r2SCAN+rVV10 run on monoclinic Li2Br3ClO4 (space group P2, monoclinic) finished: magnetic moment per atom = 0.0 μ_B/atom
r2SCAN+rVV10 run on Ga(NH2)F2 (space group Imm2) finished: magnetic moment per atom = 0.0 μ_B/atom
PBEsol run on LiCuI2 (space group I-42d) finished: magnetic moment per atom = 0.0 μ_B/atom
r2SCAN+rVV10 run on monoclinic TaTlBr6 (space group C2/c, monoclinic) finished: magnetic moment per atom = 0.0 μ_B/atom
r²SCAN run on orthorhombic CaB2C2 (space group Pbcn, orthorhombic) finished: magnetic moment per atom = 0.0 μ_B/atom
r2SCAN+rVV10 run on monoclinic ordered W0.5Mo0.5O3 (space group P21, monoclinic) finished: magnetic moment per atom = 0.0 μ_B/atom
r2SCAN+rVV10 run on monoclinic ordered CaBr0.5Cl1.5 (space group P21, monoclinic) finished: magnetic moment per atom = 0.0 μ_B/atom
PBE run on hexagonal ZnAu3Ba2 (space group P-6m2, hexagonal) finished: magnetic moment per atom = 0.0 μ_B/atom
r2SCAN+rVV10 run on rhombohedral PtLaSrAs (space group R3m, rhombohedral) finished: magnetic moment per atom = 0.0 μ_B/atom
r²SCAN run on monoclinic Y3ONSe2 (space group C2/m, monoclinic) finished: magnetic moment per atom = 0.0 μ_B/atom
PBE run on orthorhombic LaGeBi (space group Cmcm, orthorhombic) finished: magnetic moment per atom = 0.0 μ_B/atom
r2SCAN+D4 run on monoclinic Cu4SI2 (space group C2, monoclinic) finished: magnetic moment per atom = 0.0 μ_B/atom